Simulation summary

Within r2SCAN+rVV10, Ni$_{2}$CoZrP in Pmmn, No. 59 (remark: the magnetic order is undecided) is found to have a magnetic moment per atom of 0.50 μB per atom.

SrCeEuYBi2Au2O12 in P1 was studied in r²SCAN (remark: the magnetic order is undecided), where its magnetic moment per atom equals 0.30 μB per atom.

Lu2BeO4 in C2/m was studied in r²SCAN, where its magnetic moment per atom equals 0.00 μB per atom.

Within r²SCAN, SnAl$_{2}$Mn in Cmcm, No. 63 is found to have a magnetic moment per atom of 0.00 μB per atom.

Within r2SCAN+rVV10, Cr$_{2}$GeTe$_{3}$ in P2$_{1}$/m, No. 11 (remark: the magnetic order is undecided) is found to have a magnetic moment per atom of 1.16 μB per atom.

Within r2SCAN+rVV10, Bi$_{3}$Ag$_{3}$NiSc in Amm2, No. 38 is found to have a magnetic moment per atom of 0.00 μB per atom.

Within r2SCAN+rVV10, SnHf$_{2}$O$_{6}$ in P4$_{2}$/mnm, No. 136 is found to have a magnetic moment per atom of 0.00 μB per atom.

PtFe$_{2}$Mn in P4/mmm, No. 123 was studied in r²SCAN, where its magnetic moment per atom equals 2.56 μB per atom.

CuCo2O4 in I41/amd was studied in r2SCAN+U, where its magnetic moment per atom equals 0.00 μB per atom.

Hf6AlP2 in Pnma was studied in r2SCAN+rVV10, where its magnetic moment per atom equals 0.00 μB per atom.

Within r²SCAN, LaNbO$_{4}$ (lanthanum niobate) in P3$_{1}$21, No. 152 is found to have a magnetic moment per atom of 0.00 μB per atom.

TcMnO$_{3}$ in Pnma, No. 62 was studied in r²SCAN, where its magnetic moment per atom equals 0.00 μB per atom.